Simulation summary

Formula; Case; Method; Remark; Result
C11b WSi₂ with Cl substituted on W sites at the (114)[11̄0] symmetric tilt grain boundary; substitutional at the most open W site, one solute per 0.82 nm²; r2SCAN meta-GGA; "not checked against measurements; the solute relaxes over 1 Å off that site"; segregation energy from a substitutional site in bulk WSi2 (negative if bound) -1.88 eV
Cu in place of W at the WSi₂(110) (tetragonal) / TiN(111) (Ti-terminated) coincidence interface; Γ = 1/0.71 atoms/nm², 4:9 interface supercell, twisted by 0.2°, TiN lattice strained 1.2% and 0.4%; GGA-PBEsol; "not checked against measurements; an idealized interface, with no sites tried inside the TiN"; segregation energy from a substitutional site in bulk WSi2 (negative if bound) (most stable site) -2.27 eV
Si substituting for W at the coincidence interface of tetragonal WSi2(110) with Ta-terminated WC-type TaN(0001); one antisite atom per 0.71 nm², matched at 4:9 surface cells, rotated by 0.2°, TaN strained by 3.1% and 2.3%; r2SCAN meta-GGA; "not checked against measurements; an idealized interface, with no sites tried inside the TaN"; segregation energy from a substitutional site in bulk WSi2 (negative if bound) (most stable site) -4.08 eV
C substituting for Si at the coincidence interface of tetragonal WSi2(110) with Si-terminated 3C-SiC(111); substituting for Si 0.3 Å from the interface plane, one solute atom per 0.71 nm², matched at 4:9 surface cells, rotated by 0.2°, SiC strained by -1.7% and -2.5%; r2SCAN meta-GGA; "not checked against measurements; an idealized interface, with no sites tried inside the SiC; a lower, rearranged form isn't counted; the solute relaxes over 1 Å off that site"; segregation energy from a substitutional site in bulk WSi2 (negative if bound) -1.48 eV